First-principles data

- Bi3InS6 (P21/m), (010) surface, 4.0 Å film: HSE valence band maximum below the vacuum level 6.07 eV
- V16SiC4 (C2/m), neutral Va(V) (site 3 of 6), supercell of 42 atoms: r²SCAN mean density of states in a window of roughly ±0.4 eV centred on EF 0.742 states/eV per atom